Computed values

When cubic SrCaPtZn in F4̄3m, No. 216 is calculated with hybrid DFT (HSE06), the density of states within about 0.2 eV of the Fermi energy is 0.627 states/eV per atom and the Fermi velocity averaged over the Fermi surface is 7.036 10⁵ m/s.

We ran hybrid DFT (HSE06) on orthorhombic Ca₂CuO₃ (dicalcium cuprate) in Immm, No. 71 (+2% biaxial strain in (100), no Poisson relaxation) and found that its density of states within about 0.2 eV of the Fermi energy is 0.090 states/eV per atom, its ΔE vs. the undeformed cell is 11.40 meV/atom and its half-trace of the in-plane stress tensor (compression negative) is 6.965 GPa.

When tetragonal SrAuZnGa₂ in I4̄m2, No. 119 is calculated with hybrid DFT (HSE06), the density of states within about 0.2 eV of the Fermi energy is 0.375 states/eV per atom.

We ran hybrid DFT (HSE06) on trigonal ZrTiMo in P3m1, No. 156 and found that its density of states within about 0.2 eV of the Fermi energy is 0.640 states/eV per atom and its Fermi velocity averaged over the Fermi surface is 3.973 10⁵ m/s.